compound; symmetry; method; bulk modulus B [GPa]
β-Zr2N2S; -; r²SCAN; 171
BaSrCaSeO6; F-43m; r²SCAN; 127
Pt6Si5; P21/m; r²SCAN; 197
NaBa4B10O18ClF2; P2_1/c; r²SCAN; 79
Ca3Rh2As4; C2/m; r²SCAN; 63
Hf4Rh7Si6; Im-3m; r²SCAN; 208
PdCuGa; P3m1; r²SCAN; 152
La2Co3CuAs4; P-4m2; r²SCAN; 115
SrNi2Ge; P6_3/mmc; r²SCAN; 80
NbPd5Ag2; I4/mmm; r²SCAN; 163
ordered Mg0.8Zn0.2In; P-1; r²SCAN; 49
Ba2LaTi3O9; Cmmm; r2SCAN+U; 185
Ag3PdF6; P2_1/c; r²SCAN; 64
Ba4Cu2O7; P2_1/c; r²SCAN; 89
Co2TaTe2; Pnma; r2SCAN+rVV10; 50
ScMgPdCu; F-43m; r²SCAN; 99